Simulation summary

formula, symmetry, method, second-order elastic constant C33 [GPa], second-order elastic constant C44 [GPa], second-order elastic constant C66 [GPa], experiment
rhombohedral germanium(II) telluride, -, vdW-DF3-opt2, 43.4, 33.9, 38.4, -
MgCu2, Fd-3m, PBE+D3, 154, 54.7, 54.7, C44 42.3 GPa